Simulation summary

| Crystal | Case | Functional | Remark | Initial-state ΔBE(O 1s) vs. the O mean in the defect-free film [eV] | Initial-state O 1s core-level shift (CLS) from the same atom's binding energy in the pristine structure [eV] |
|---|---|---|---|---|---|
| amorphous In-Zn-O with In:Zn = 5:1 | O atom (neighbours Zn at 1.98 Å (which has 4 O), In at 2.22 Å (5 O), In at 2.27 Å (6 O), In at 2.29 Å (5 O); 2.83 Å from the defect) at interstitial H (charge -1; as H on metal; nearest metals In at 1.7 Å, In at 2.5 Å, In at 3.1 Å, In at 3.3 Å and In at 3.4 Å) | r²SCAN | not checked against measurements; a learned potential made the glass; usually not the lowest form at this charge; includes a lasting rearrangement of the glass; without the cell's charged background, about 0.2 eV higher per unit of positive charge; with the core hole its sign may differ | 0.08 | 0.80 |
| amorphous In-Ga-Zn oxide (In:Ga:Zn = 1:4:1) | O atom (bonded to 1 In and 3 Ga; 2.57 Å from the defect) at interstitial H (charge -1; as a hydroxyl; nearest metals Ga at 2.3 Å, Ga at 2.4 Å, Ga at 2.6 Å, Ga at 2.7 Å and Ga at 2.8 Å) | r²SCAN | not checked against measurements; a learned potential made the glass; metals trap two of the electrons, and in HSE06 such forms are almost never as stable as charge +1; includes a lasting rearrangement of the glass; without the cell's charged background, about 0.2 eV higher per unit of positive charge; with the core hole its sign may differ | 0.27 | 0.04 |
| InGaZnO<sub>4</sub> (amorphous, quench rate = 270 K/ps) | O atom (bonded to 1 In, 1 Ga and 1 Zn; 3.78 Å from the defect) at an O vacancy (charge +2; the missing O was bonded to 1 In and 2 Ga; nearest metals Ga at 2.0 Å, In at 2.1 Å, In at 2.8 Å, Ga at 3.0 Å and Ga at 3.1 Å) | r²SCAN | not checked against measurements; a learned potential made the glass; without the cell's charged background, about 0.2 eV higher per unit of positive charge; with the core hole its sign may differ | 0.31 | 0.12 |
| amorphous In-Ga-Zn-O (In:Ga:Zn = 3:2:1) | O atom (bonded to 1 In and 2 Ga; 3.98 Å from the defect) at an O vacancy holding one H (charge -1; as H on metal; the missing O was bonded to 1 In, 1 Ga and 1 Zn; nearest metals Zn at 1.9 Å, Ga at 1.9 Å, In at 2.2 Å, Ga at 3.2 Å and In at 3.7 Å) | r²SCAN | not checked against measurements; a learned potential made the glass; metals trap two of the electrons, and in HSE06 such forms are almost never as stable as charge +1; without the cell's charged background, about 0.2 eV higher per unit of positive charge; with the core hole its sign may differ | 0.17 | -0.23 |
| amorphous In-Ga oxide (In:Ga = 2:1) | O atom (neighbours In at 2.10 Å (which has 6 O), In at 2.18 Å (6 O), In at 2.20 Å (4 O), In at 2.22 Å (6 O); 2.53 Å from the defect) at interstitial H (charge -1; as H on metal; nearest metals In at 1.8 Å, In at 2.3 Å, Ga at 2.5 Å, In at 3.2 Å and Ga at 3.5 Å) | r²SCAN | not checked against measurements; a learned potential made the glass; usually not the lowest form at this charge; without the cell's charged background, about 0.2 eV higher per unit of positive charge; with the core hole its sign may differ | -0.57 | -0.58 |
| amorphous Ga-Zn-O with Ga:Zn = 1:5 | O atom (of a hydroxyl; neighbours Zn at 2.02 Å (which has 4 O), Zn at 2.06 Å (4 O), Zn at 2.07 Å (2 O); H at 1.017 Å; 1.02 Å from the defect) at interstitial H (charge -1; as a hydroxyl; nearest metals Zn at 2.5 Å, Zn at 2.5 Å, Zn at 2.6 Å, Zn at 2.6 Å and Zn at 2.9 Å) | r²SCAN | not checked against measurements; a learned potential made the glass; it may ionize in a larger cell; metals trap two of the electrons, and in HSE06 such forms are almost never as stable as charge +1; includes a lasting rearrangement of the glass; without the cell's charged background, about 0.2 eV higher per unit of positive charge; with the core hole its sign may differ | 0.39 | 0.85 |
| amorphous Ga-Zn-O with Ga:Zn = 5:1 | O atom (bonded to 3 Ga and 1 Zn; 3.66 Å from the defect) at an O vacancy with one H 2.4 Å away (charge -1; as H on metal; the missing O was bonded to 3 Ga; the metals nearest to the vacant site are Ga at 1.5 Å, Ga at 1.7 Å, Ga at 2.1 Å, Ga at 3.1 Å and Zn at 3.4 Å) | r²SCAN | not checked against measurements; a learned potential made the glass; metals trap two of the electrons; without the cell's charged background, about 0.2 eV higher per unit of positive charge; with the core hole its sign may differ | 0.48 | 0.05 |
| amorphous In-Ga oxide (In:Ga = 3:1) | O atom (bonded to 3 In and 1 Ga; 3.91 Å from the defect) at interstitial H (charge -1; as H on metal; nearest metals In at 1.9 Å, In at 1.9 Å, In at 2.4 Å, In at 3.1 Å and In at 3.2 Å) | r²SCAN | not checked against measurements; a learned potential made the glass; usually not the lowest form at this charge; without the cell's charged background, about 0.2 eV higher per unit of positive charge; with the core hole its sign may differ | 0.26 | -0.10 |
| amorphous Ga-Zn-O with Ga:Zn = 1:1 | O atom (bonded to 2 Ga and 1 Zn; 3.91 Å from the defect) at an O vacancy holding two H (charge +2; as one H on metal and a hydroxyl; the missing O was bonded to 1 Ga and 2 Zn; nearest metals Ga at 1.7 Å, Zn at 2.1 Å, Zn at 2.1 Å, Zn at 2.9 Å and Zn at 3.8 Å) | r²SCAN | not checked against measurements; a learned potential made the glass; without the cell's charged background, about 0.2 eV higher per unit of positive charge; with the core hole its sign may differ | 0.07 | 0.21 |
| amorphous Ga-Zn oxide (Ga:Zn = 1:2) | O atom (bonded to 2 Ga and 1 Zn; 3.41 Å from the defect) at an O vacancy (charge +2; the missing O was bonded to 1 Ga and 2 Zn; nearest metals Zn at 1.9 Å, Ga at 2.2 Å, Zn at 2.6 Å, Ga at 3.2 Å and Ga at 3.9 Å) | r²SCAN | not checked against measurements; a learned potential made the glass; includes a lasting rearrangement of the glass; without the cell's charged background, about 0.2 eV higher per unit of positive charge; with the core hole its sign may differ | 0.27 | 0.33 |
| amorphous In-Ga-Zn-O (In:Ga:Zn = 5:1:6) | O atom (bonded to 2 In and 1 Zn; 3.66 Å from the defect) at interstitial H (charge +1; as a hydroxyl; nearest metals Zn at 2.4 Å, Zn at 2.4 Å, In at 2.6 Å, Ga at 2.7 Å and In at 2.9 Å) | r²SCAN | not checked against measurements; a learned potential made the glass; without the cell's charged background, about 0.2 eV higher per unit of positive charge; with the core hole its sign may differ | -0.04 | 0.03 |
| amorphous In-Ga-Zn oxide (In:Ga:Zn = 5:1:3) | O atom (bonded to 1 Ga and 2 Zn; to 1 In, 1 Ga and 1 Zn without the defect; 2.76 Å from the defect) at interstitial H (charge -1; as H on metal; nearest metals Zn at 1.7 Å, In at 1.9 Å, Zn at 2.6 Å, In at 3.2 Å and In at 3.3 Å) | r²SCAN | not checked against measurements; a learned potential made the glass; usually not the lowest form at this charge; includes a lasting rearrangement of the glass; without the cell's charged background, about 0.2 eV higher per unit of positive charge; with the core hole its sign may differ | -0.63 | -0.26 |
| amorphous Ga<sub>2</sub>O<sub>3</sub> | O atom (bonded to 3 Ga; 2.96 Å from the defect) at an O vacancy (charge 0; the missing O was bonded to 3 Ga; nearest metals Ga at 1.6 Å, Ga at 1.8 Å, Ga at 2.1 Å, Ga at 3.1 Å and Ga at 3.3 Å) | r²SCAN | not checked against measurements; a learned potential made the glass; with the core hole its sign may differ | -0.33 | -0.08 |
| amorphous In-Zn-O with In:Zn = 1:2 | O atom (bonded to 2 In and 1 Zn; 3.09 Å from the defect) at interstitial H (charge -1; as H on metal; nearest metals Zn at 1.7 Å, In at 2.0 Å, Zn at 2.7 Å, In at 2.8 Å and Zn at 2.9 Å) | r²SCAN | not checked against measurements; a learned potential made the glass; usually not the lowest form at this charge; includes a lasting rearrangement of the glass; without the cell's charged background, about 0.2 eV higher per unit of positive charge; with the core hole its sign may differ | -0.24 | 0.17 |
| amorphous In-Zn-O with In:Zn = 1:1 | O atom (bonded to 3 In and 1 Zn; 2.50 Å from the defect) at an O vacancy holding two H (charge 0; as two H on metals; the missing O was bonded to 3 In and 1 Zn; nearest metals Zn at 1.9 Å, In at 2.1 Å, In at 2.2 Å, In at 2.8 Å and In at 3.0 Å) | r²SCAN | not checked against measurements; a learned potential made the glass; with the core hole its sign may differ | 0.05 | 0.26 |
| amorphous In-Zn-O with In:Zn = 1:5 | O atom (bonded to 1 In and 3 Zn; 3.55 Å from the defect) at an O vacancy holding one H (charge +1; as H on metal; the missing O was bonded to 2 In and 1 Zn; nearest metals Zn at 2.0 Å, In at 2.1 Å, In at 2.5 Å, Zn at 2.8 Å and Zn at 3.2 Å) | r²SCAN | not checked against measurements; a learned potential made the glass; without the cell's charged background, about 0.2 eV higher per unit of positive charge; with the core hole its sign may differ | -0.05 | 0.07 |